HSE06 hybrid DFT gives the AlFeHfPt(110) surface (space group No. 216) (slab thickness = 6.6 Å) (remark: doubtful) a net magnetization of 0.49 μ_B/atom.
HSEsol predicts that the AuPtW(100) surface (space group No. 129) (slab thickness = 5.5 Å) (remark: doubtful: it includes the strain energy of another functional's geometry) has a surface energy of 2.20 J/m2.
GGA-PBEsol gives a neutral titanium-on-hafnium antisite defect (next to 2 C and 4 N) in C2Hf3N2Ti (space group No. 123) (32-site supercell) an electronic density of states near the Fermi level (within about 0.4 eV) of 0.287 states/eV per atom.
HSE06 hybrid DFT predicts that the (110) surface of MgScIrNi (space group F-43m) (6.6 Å film) has a work function of 4.04 eV.